DFT results

With r²SCAN+rVV10+SOC, we obtain for rhenium atom replacing titanium in a free-standing TiS3 monolayer (remark: a shallow level, mostly set by the cell's size; depends on the cell's size; such values missed their lab check) a (+/0) level relative to the valence band maximum of 0.27 eV, a (+/0) level's depth below the conduction band minimum of 0.25 eV and a vacuum-aligned ε(+1/0) of -5.31 eV.